Simulation summary

crystal & symmetry & case & method & result \\
\hline
AuCu2Li & I-4m2, No. 119 & (110) biaxial strain, ε = +2.4% & vdW-DF3-opt1 & density of electronic states g(E) within roughly 0.2 eV on either side of the Fermi level 0.262 states/eV per atom; Fermi-surface average of vF 9.848 10⁵ m/s; E(ε) − E(0) 7.948 meV/atom; mean in-plane stress σ∥ (positive = tensile) 4.662 GPa \\
Mg2Co5O7 & Imm2 & - & DFT-PBEsol & density of electronic states g(E) within roughly 0.4 eV on either side of the Fermi level 0.798 states/eV per atom; spin polarization ratio near the Fermi energy -64.45 %; maximum atom-resolved spin moment 2.537 Bohr magnetons \\
ordered In0.4Al0.2Ga0.4P0.8As0.2 & Cm, No. 8 & - & DFT (LDA) & calculated Eg 0.96 eV \\
HgGaSbSe & R3m & - & r2SCAN50 & calculated Eg 2.44 eV \\
hexachlorobenzene (C6Cl6) & - & (100) biaxial strain, ε = +0.5% & rVV10 & volume per atom 18.0 Å³ per atom \\
In2B3AsSb4 & R3m, No. 160 & - & PET-OMat-S (machine-learned potential) & Voigt–Reuss–Hill shear modulus 30.48 GPa; polycrystalline Young's modulus (Hill) 78.75 GPa; elastic stiffness constant C11 100.3 GPa; elastic stiffness constant C12 32.43 GPa; elastic stiffness constant C13 45.58 GPa; elastic stiffness constant C33 128.2 GPa \\
YGa & Cmcm & -1% uniaxial strain along [100] & DFT (LDA) & density of electronic states g(E) within roughly 0.2 eV on either side of the Fermi level 0.870 states/eV per atom; Fermi-surface average of vF 2.915 10⁵ m/s \\
ScRhCoSi2 & C2, No. 5 & +1% [100] uniaxial strain, lateral dimensions fixed & DFT-PBEsol & density of electronic states g(E) within roughly 0.4 eV on either side of the Fermi level 0.524 states/eV per atom; E(ε) − E(0) 1.324 meV/atom; uniaxial tensile stress (negative in compression) 3.027 GPa \\